Relaxed structures from a DFT study of the etch step *Hf + *OH + HBr(g) → *Hf-Br + H2O(g) (HBr turning OH into H2O) on hydroxylated monoclinic HfO2(001), with 7.6 bridging OH per nm²

They can include metastable forms and reference structures, such as a clean host or a free molecule. Learned potentials proposed many of the starting structures, and made any amorphous part.

A slab (BrH15Hf32O71), relaxed in r2SCAN+rVV10 with the first 36 atoms held:
119
Lattice="10.179 0 0 0 10.3684 0 0 0 27.5" pbc="T T F"
H 3.292 1.962 6
H 8.381 1.962 6.001
H 3.289 7.146 6
H 8.379 7.145 6
O 3.831 1.323 6.473
O 8.92 1.323 6.473
O 3.829 6.508 6.472
O 8.919 6.507 6.472
H 0.565 0.193 6.641
H 5.654 0.192 6.641
H 0.564 5.377 6.64
H 5.653 5.374 6.643
O 4.339 3.886 6.775
O 9.429 3.885 6.775
O 4.34 9.069 6.774
O 9.429 9.069 6.774
O 1.188 0.791 7.1
O 6.277 0.791 7.099
O 1.187 5.975 7.099
O 6.276 5.973 7.1
Hf 2.993 4.966 7.691
Hf 8.083 4.966 7.691
Hf 2.994 10.15 7.691
Hf 8.083 10.15 7.691
Hf 5.069 2.405 7.925
Hf 10.159 2.406 7.924
Hf 5.069 7.59 7.924
Hf 10.158 7.59 7.924
O 1.733 3.438 8.218
O 6.823 3.437 8.218
O 1.733 8.621 8.218
O 6.823 8.621 8.218
O 3.591 1.225 9.029
O 8.681 1.225 9.029
O 3.591 6.409 9.028
O 8.681 6.409 9.028
O 4.034 3.886 9.31
O 9.125 3.887 9.31
O 4.037 9.072 9.31
O 9.12 9.072 9.326
O 0.811 1.645 9.841
O 5.904 1.645 9.835
O 0.815 6.83 9.832
O 5.903 6.832 9.835
Hf 2.464 2.77 10.202
Hf 7.554 2.771 10.201
Hf 2.461 7.96 10.199
Hf 7.547 7.957 10.209
Hf 9.789 5.404 10.65
Hf 4.706 0.216 10.655
Hf 9.787 0.221 10.663
Hf 4.7 5.4 10.651
O 1.3 4.261 10.941
O 6.391 4.263 10.939
O 1.3 9.45 10.942
O 6.398 9.45 10.954
O 3.136 1.327 11.6
O 8.22 1.331 11.597
O 3.13 6.514 11.592
O 8.222 6.516 11.593
O 3.623 3.838 11.875
O 8.714 3.843 11.871
O 3.626 9.025 11.867
O 8.71 9.034 11.925
O 0.363 0.902 12.546
O 5.455 0.893 12.539
O 0.358 6.082 12.529
O 5.449 6.082 12.528
Hf 2.055 4.945 12.815
Hf 7.146 4.952 12.813
Hf 2.057 10.129 12.822
Hf 7.145 10.131 12.849
Hf 4.287 2.393 13.271
Hf 9.381 2.412 13.263
Hf 4.281 7.582 13.252
Hf 9.385 7.573 13.286
O 0.868 3.509 13.622
O 5.955 3.5 13.611
O 0.881 8.661 13.594
O 5.973 8.662 13.612
O 2.71 1.275 14.175
O 7.828 1.278 14.164
O 2.716 6.456 14.16
O 7.801 6.469 14.161
O 3.176 3.939 14.439
O 8.264 3.959 14.432
O 3.193 9.125 14.424
O 8.259 9.119 14.571
O 4.989 6.939 15.243
O 5.007 1.747 15.256
O 10.075 1.812 15.283
O 10.098 6.928 15.26
Hf 6.762 2.771 15.534
Hf 1.693 7.934 15.524
Hf 6.728 7.899 15.541
Hf 1.692 2.769 15.553
Hf 3.751 0.211 15.79
Hf 8.886 0.266 15.807
Hf 3.746 5.389 15.791
Hf 8.837 5.394 15.794
O 0.594 9.658 16.154
O 0.49 4.4 16.342
O 5.564 4.394 16.326
O 5.605 9.581 16.318
O 2.434 1.319 16.725
O 7.464 1.294 16.689
H 6.198 5.03 16.734
O 7.392 6.399 16.663
O 2.411 6.478 16.713
H 6.218 10.232 16.726
H 1.101 5.007 16.806
H 1.15 10.184 16.76
O 8.017 3.836 16.983
O 2.922 3.858 17.003
O 2.936 9.024 16.981
H 3.444 3.211 17.484
H 8.525 3.201 17.493
H 3.422 8.398 17.522
Br 8.287 8.969 17.838
